First-principles data

According to PBEsol, ordered MgCo$_{2}$As$_{0.5}$P$_{1.5}$ (Amm2) has an electronic density of states near the Fermi level (within about 0.4 eV) of 0.600 states/eV per atom, a Voigt–Reuss–Hill shear modulus of 57.30 GPa, a VRH-averaged elastic modulus E of 152.9 GPa, a max. Γ phonon freq. (computed cell) of 477.9 1/cm, a mixing energy relative to MgCo$_{2}$P$_{2}$ and MgCo$_{2}$As$_{2}$ in the I4/mmm structure of 10.38 meV per atom and a Hill-averaged Poisson ratio of 0.334.
At the r²SCAN+D3(BJ) level, HfZrTa2Te8 (P-3m1) shows an electronic density of states near the Fermi level (within about 0.4 eV) of 0.433 states/eV per atom.